Formula  Case  Method  Remark  Result
O vacancy close to the o-HfO₂(100)/a-SiO₂ heterointerface  at a depth of 4.5 Å inside the orthorhombic HfO₂, measured from interface 1, with 3 Hf nearest neighbours  DFT-r2SCAN  one site in one model; the same calculation in HSE06 missed its lab check  effective correlation energy U (charge 0) 1.16 eV; effective correlation energy U (charge -1) -0.23 eV
O vacancy close to the o-HfO₂(100)/a-Al₂O₃ heterointerface  a-Al₂O₃ side, 0.1 Å from interface 2, local coordination 2 Al + 2 Hf  DFT-r2SCAN  one site in one model; a lower structure may be missing; the same calculation in HSE06 missed its lab check  effective correlation energy U (charge +1) -0.19 eV
Si on C's site near the interface of nitrided SiO2 on the polar faces of 4H-SiC  0.7 Å into the 4H-SiC from interface 1, the Si face, (0001), of 4H-SiC against nitrided SiO2, at a site bonded to 4 Si  HISS  one site in one model; includes a wider rearrangement of the stack; the same calculation in HSE06 missed its lab check  effective correlation energy U (charge +1) 1.58 eV
a Si vacancy near the interface of Si3N4 on Si(111)  7.0 Å into the Si from interface 1, at a site bonded to 4 Si  DFT-HSE06  one site in one model; this method missed its lab check  effective correlation energy U (charge +1) 0.03 eV; effective correlation energy U (charge 0) 0.89 eV
P on In's site near the interface of Al2O3 on In-terminated InP(001)  0.4 Å into the InP from interface 1, the upper cation-terminated (001) face of InP against Al2O3, at a site bonded to 3 O + 2 P  DFT-HSE06  one site in one model; a charge may be bound only by the small cell; this method missed its lab check  effective correlation energy U (charge 0) 1.44 eV; effective correlation energy U (charge -1) -0.48 eV
V_S near the a-Al₂O₃/1L-MoS₂ interface  1.5 Å into monolayer MoS₂ from interface 1, site bonded to 3 Mo  HSE06+D3(BJ)  one site in one model; a broken-symmetry spin state; this method missed its lab check  effective correlation energy U (charge 0) 1.28 eV; effective correlation energy U (charge -1) 0.66 eV
a Ga vacancy near the interface of Al2O3 on Ga-terminated GaAs(001)  9.0 Å into the GaAs from interface 2, the lower cation-terminated (001) face of GaAs against Al2O3, at a site bonded to 4 As  HISS  one site in one model; the same calculation in HSE06 missed its lab check  effective correlation energy U (charge -2) 0.31 eV